Formula & System & Functional & Remark & Result \\
\hline
Mo(N(CH3)2)4 adsorbed on Mo(110) precovered with 11.4 H per nm² & supercell area of 1.75 nm² & rev-vdW-DF2 & - & shortest adsorbate-surface Mo-Mo bond length 2.73 Å; d(N_ads–Mo_surf), shortest 2.21 Å; longest intra-adsorbate Mo-N bond length 2.12 Å; longest intra-adsorbate C-N bond length 1.48 Å \\
initially clean a-HfO$_{2}$ after O → 2 Cl exchange at 2.5 O sites per nm² & 1.20 nm² supercell & HSE06//r²SCAN+rVV10 & a rebuilt layer, which a real surface needn't reach; one patch of a glass that a learned potential made & E$_{vac}$(modified) − E$_{vac}$(unmodified), each relative to the potential deep in the slab 0.78 eV \\
CHCHCHC adsorbed on the Al-terminated Al$_{3}$Ti(110) surface & - & RPBE//rev-vdW-DF2 & the same calculation in rev-vdW-DF2 missed its lab check & formation energy ΔE$_{f}$ with respect to gaseous CH$_{4}$ and H$_{2}$ 5.69 eV \\
a-SiO$_{2}$ with a surface OH coverage of 4.1 per nm² & reaction O-[C4H12NSi]* + MoO2Cl2 → O-MoOCl2(O[C4H12NSi])* at a full inhibitor layer of bis(dimethylamino)dimethylsilane (bound by SiMe2(NMe2)2 + H* → SiC4H12N* + C2H7N; 2.1 per nm²), less one molecule per cell,, 1.45 nm² supercell, gas pressure 10 Pa & transition-state theory on r²SCAN+rVV10 & not checked against measurements; from a constrained structure, not a true saddle; one patch of a glass that a learned potential made; the reference layer relaxed to a lower form; the slab has a lower form; with estimated vibrations & log10(A / s⁻¹) for the reaction from the adsorbed state at 400 °C 13.2; lg(k/s⁻¹) for the reaction starting from the adsorbed state, 400 °C 1.3 \\